Simulation summary

1. RbPbSnTe2Cl (space group Pmn21): a learned potential, on slabs that it relaxed and DFT didn't weighted surface energy ⟨γ⟩ from the Wulff construction (slabs optimised with an ML potential, not with DFT) 0.22 J/m^2, fractional contribution of the dominant facet family to the Wulff surface area, using MLFF-relaxed rather than DFT-relaxed slabs 55 %, flatness of the Wulff construction from slabs optimized with a machine-learned interatomic potential and not with DFT 2.41, equilibrium morphology elongation (slabs optimised with an ML potential, not with DFT) 1, sphericity of the equilibrium crystal shape from slabs relaxed with a machine-learning potential rather than DFT 0.78
2. wurtzite zinc oxide: a learned potential, on slabs that it relaxed and DFT didn't weighted surface energy ⟨γ⟩ from the Wulff construction (slabs optimised with an ML potential, not with DFT) 1.49 J/m^2, fractional contribution of the dominant facet family to the Wulff surface area, using MLFF-relaxed rather than DFT-relaxed slabs 35 %, flatness of the Wulff construction from slabs optimized with a machine-learned interatomic potential and not with DFT 1, equilibrium morphology elongation (slabs optimised with an ML potential, not with DFT) 1.62, sphericity of the equilibrium crystal shape from slabs relaxed with a machine-learning potential rather than DFT 0.93
3. SrLaAsSe (space group P4/mmm), face: (0 0 1): a learned potential, on slabs that it relaxed and DFT didn't weighted surface energy ⟨γ⟩ from the Wulff construction (slabs optimised with an ML potential, not with DFT) 0.62 J/m^2, fractional contribution of the dominant facet family to the Wulff surface area, using MLFF-relaxed rather than DFT-relaxed slabs 65 %, flatness of the Wulff construction from slabs optimized with a machine-learned interatomic potential and not with DFT 1.06, equilibrium morphology elongation (slabs optimised with an ML potential, not with DFT) 1, sphericity of the equilibrium crystal shape from slabs relaxed with a machine-learning potential rather than DFT 0.81, relative area of the {001} form in the equilibrium morphology (slabs optimised with a machine-learning force field, not by DFT) 35 %
4. MgZr (space group P-3m1), face: (0 0 1): a learned potential, on slabs that it relaxed and DFT didn't weighted surface energy ⟨γ⟩ from the Wulff construction (slabs optimised with an ML potential, not with DFT) 1.13 J/m^2, fractional contribution of the dominant facet family to the Wulff surface area, using MLFF-relaxed rather than DFT-relaxed slabs 34 %, flatness of the Wulff construction from slabs optimized with a machine-learned interatomic potential and not with DFT 1.5, equilibrium morphology elongation (slabs optimised with an ML potential, not with DFT) 1, sphericity of the equilibrium crystal shape from slabs relaxed with a machine-learning potential rather than DFT 0.91, relative area of the {001} form in the equilibrium morphology (slabs optimised with a machine-learning force field, not by DFT) 34 %
5. TmGaO3 (space group P6_3cm): a learned potential, on slabs that it relaxed and DFT didn't weighted surface energy ⟨γ⟩ from the Wulff construction (slabs optimised with an ML potential, not with DFT) 1.30 J/m^2, fractional contribution of the dominant facet family to the Wulff surface area, using MLFF-relaxed rather than DFT-relaxed slabs 72 %, flatness of the Wulff construction from slabs optimized with a machine-learned interatomic potential and not with DFT 1, equilibrium morphology elongation (slabs optimised with an ML potential, not with DFT) 2.12, sphericity of the equilibrium crystal shape from slabs relaxed with a machine-learning potential rather than DFT 0.86
6. Pr2Co2Si2I (space group P-4m2): a learned potential, on slabs that it relaxed and DFT didn't weighted surface energy ⟨γ⟩ from the Wulff construction (slabs optimised with an ML potential, not with DFT) 0.67 J/m^2, fractional contribution of the dominant facet family to the Wulff surface area, using MLFF-relaxed rather than DFT-relaxed slabs 62 %, flatness of the Wulff construction from slabs optimized with a machine-learned interatomic potential and not with DFT 3.69, equilibrium morphology elongation (slabs optimised with an ML potential, not with DFT) 1, sphericity of the equilibrium crystal shape from slabs relaxed with a machine-learning potential rather than DFT 0.71
7. CuNbS2 (space group P6_3mc), face: (0 0 1): a learned potential, on slabs that it relaxed and DFT didn't weighted surface energy ⟨γ⟩ from the Wulff construction (slabs optimised with an ML potential, not with DFT) 1.45 J/m^2, fractional contribution of the dominant facet family to the Wulff surface area, using MLFF-relaxed rather than DFT-relaxed slabs 39 %, flatness of the Wulff construction from slabs optimized with a machine-learned interatomic potential and not with DFT 1.05, equilibrium morphology elongation (slabs optimised with an ML potential, not with DFT) 1, sphericity of the equilibrium crystal shape from slabs relaxed with a machine-learning potential rather than DFT 0.95, relative area of the {001} form in the equilibrium morphology (slabs optimised with a machine-learning force field, not by DFT) 17 %
8. InSnO3F (space group P4_2/m): a learned potential, on slabs that it relaxed and DFT didn't weighted surface energy ⟨γ⟩ from the Wulff construction (slabs optimised with an ML potential, not with DFT) 0.53 J/m^2, fractional contribution of the dominant facet family to the Wulff surface area, using MLFF-relaxed rather than DFT-relaxed slabs 80 %, flatness of the Wulff construction from slabs optimized with a machine-learned interatomic potential and not with DFT 1, equilibrium morphology elongation (slabs optimised with an ML potential, not with DFT) 2.65, sphericity of the equilibrium crystal shape from slabs relaxed with a machine-learning potential rather than DFT 0.77
9. GdO(OH) (gadolinium oxyhydroxide) (space group P2_1/m): a learned potential, on slabs that it relaxed and DFT didn't weighted surface energy ⟨γ⟩ from the Wulff construction (slabs optimised with an ML potential, not with DFT) 0.72 J/m^2, fractional contribution of the dominant facet family to the Wulff surface area, using MLFF-relaxed rather than DFT-relaxed slabs 34 %, flatness of the Wulff construction from slabs optimized with a machine-learned interatomic potential and not with DFT 1.57, equilibrium morphology elongation (slabs optimised with an ML potential, not with DFT) 1.15, sphericity of the equilibrium crystal shape from slabs relaxed with a machine-learning potential rather than DFT 0.86
10. Zr2SnH3 (space group P-3m1): a learned potential, on slabs that it relaxed and DFT didn't weighted surface energy ⟨γ⟩ from the Wulff construction (slabs optimised with an ML potential, not with DFT) 1.17 J/m^2, fractional contribution of the dominant facet family to the Wulff surface area, using MLFF-relaxed rather than DFT-relaxed slabs 38 %, flatness of the Wulff construction from slabs optimized with a machine-learned interatomic potential and not with DFT 1.5, equilibrium morphology elongation (slabs optimised with an ML potential, not with DFT) 1, sphericity of the equilibrium crystal shape from slabs relaxed with a machine-learning potential rather than DFT 0.87
11. Zr2HSe (space group P3m1), face: (0 0 1): a learned potential, on slabs that it relaxed and DFT didn't weighted surface energy ⟨γ⟩ from the Wulff construction (slabs optimised with an ML potential, not with DFT) 1.06 J/m^2, fractional contribution of the dominant facet family to the Wulff surface area, using MLFF-relaxed rather than DFT-relaxed slabs 87 %, flatness of the Wulff construction from slabs optimized with a machine-learned interatomic potential and not with DFT 1, equilibrium morphology elongation (slabs optimised with an ML potential, not with DFT) 1.1, sphericity of the equilibrium crystal shape from slabs relaxed with a machine-learning potential rather than DFT 0.85, relative area of the {001} form in the equilibrium morphology (slabs optimised with a machine-learning force field, not by DFT) 11 %
12. EuAl2Ge2 (space group P-3m1), face: (0 0 1): a learned potential, on slabs that it relaxed and DFT didn't weighted surface energy ⟨γ⟩ from the Wulff construction (slabs optimised with an ML potential, not with DFT) 0.77 J/m^2, fractional contribution of the dominant facet family to the Wulff surface area, using MLFF-relaxed rather than DFT-relaxed slabs 83 %, flatness of the Wulff construction from slabs optimized with a machine-learned interatomic potential and not with DFT 1, equilibrium morphology elongation (slabs optimised with an ML potential, not with DFT) 1.13, sphericity of the equilibrium crystal shape from slabs relaxed with a machine-learning potential rather than DFT 0.86, relative area of the {001} form in the equilibrium morphology (slabs optimised with a machine-learning force field, not by DFT) 11 %
13. Gd2O2Se (gadolinium oxyselenide) (space group P-3m1), face: (0 0 1): a learned potential, on slabs that it relaxed and DFT didn't weighted surface energy ⟨γ⟩ from the Wulff construction (slabs optimised with an ML potential, not with DFT) 0.86 J/m^2, fractional contribution of the dominant facet family to the Wulff surface area, using MLFF-relaxed rather than DFT-relaxed slabs 92 %, flatness of the Wulff construction from slabs optimized with a machine-learned interatomic potential and not with DFT 1, equilibrium morphology elongation (slabs optimised with an ML potential, not with DFT) 1.23, sphericity of the equilibrium crystal shape from slabs relaxed with a machine-learning potential rather than DFT 0.83, relative area of the {001} form in the equilibrium morphology (slabs optimised with a machine-learning force field, not by DFT) 8 %
14. EuF3 (europium(III) fluoride) (space group P6_3/mmc): a learned potential, on slabs that it relaxed and DFT didn't weighted surface energy ⟨γ⟩ from the Wulff construction (slabs optimised with an ML potential, not with DFT) 0.82 J/m^2, fractional contribution of the dominant facet family to the Wulff surface area, using MLFF-relaxed rather than DFT-relaxed slabs 34 %, flatness of the Wulff construction from slabs optimized with a machine-learned interatomic potential and not with DFT 1, equilibrium morphology elongation (slabs optimised with an ML potential, not with DFT) 1.19, sphericity of the equilibrium crystal shape from slabs relaxed with a machine-learning potential rather than DFT 0.96
15. EuSF (space group P4/nmm): a learned potential, on slabs that it relaxed and DFT didn't weighted surface energy ⟨γ⟩ from the Wulff construction (slabs optimised with an ML potential, not with DFT) 0.85 J/m^2, fractional contribution of the dominant facet family to the Wulff surface area, using MLFF-relaxed rather than DFT-relaxed slabs 31 %, flatness of the Wulff construction from slabs optimized with a machine-learned interatomic potential and not with DFT 1.24, equilibrium morphology elongation (slabs optimised with an ML potential, not with DFT) 1, sphericity of the equilibrium crystal shape from slabs relaxed with a machine-learning potential rather than DFT 0.92